DFT results

[DFT-r2SCAN] Ti8C3P2N3 (P-3m1): N 2p orbital occupancy per atom = 4.2, band center ε_2p − EF of occupied N states = -5.33 eV
[DFT-r2SCAN] VCoRhGe (I-4m2): Ge quadrupolar coupling constant CQ (absolute value) = 22.5 MHz, highest Ge NQR frequency = 3.76 MHz